Simulation summary

Calculations on the rhombohedral ordered In0.2Ga0.8As(11-20) surface in R3m (slab thickness = 4.1 Å) with PBE yield a conduction band minimum below the vacuum level of 3.70 eV.
With r²SCAN, we obtain for neutral Cu on the Sn site in hexagonal Cu3Sn in P6_3/mmc (24 atoms/cell) a N(E) within ~0.4 eV of EF of 0.283 states/eV per atom.
Calculations on the (110) surface of IrPtGeSi in Pmc21 (9.3 Å film) with r²SCAN+SOC yield a vacuum work function of 4.75 eV.
Calculations on the hexagonal ordered Sn0.5Ge0.5(10-10) surface in P6_3mc (7.4-Å-thick slab passivated with hydrogen) with PET-OMat-S (machine-learned potential) yield a surface energy γ relative to the bulk crystal and gas-phase H2 of 0.303 J m-2.
With PET-OMat-S (machine-learned potential), we obtain for a neutral H interstitial in NaInSe2 in R-3m (28-atom cell, from the pure elements) a defect formation enthalpy ΔHf of 0.85 eV.
With PBE+D3(BJ), we obtain for the (10-11) surface of SrAl2Si2 in P-3m1 (13.0 Å film) (remark: doubtful: it includes the strain energy of another functional's geometry) a surface energy of 0.80 J m-2.
With PBEsol, we obtain for the cubic NbRu2Al(110) surface in Fm-3m (slab thickness = 8.7 Å) a surface energy of 2.81 J m-2.
With PBEsol, we obtain for tetragonal Ru2Al3 in I4/mmm a N(E) within ~0.4 eV of EF of 0.328 states/eV per atom.
With PBE+D3(BJ), we obtain for rhombohedral BiSbTe3 in R3m a cell volume per atom of 32.3 Å3/atom.
With PBEsol, we obtain for a Cd dopant on an In site in CuAl2-type AgIn2 (doped with 6.25% cadmium) a N(E) within ~0.4 eV of EF of 0.364 states/eV per atom.
With PET-OMat-S+D3(BJ) (machine-learned potential), we obtain for a 2D form of monoclinic ordered SnS1.5Se0.5 in Pm (thickness of 3 layers) a cleavage energy of 0.33 J m-2.
With PBE+D3(BJ), we obtain for a sheet of W4S3O5 in Cm (2 layers) a cleavage energy of 0.47 J m-2.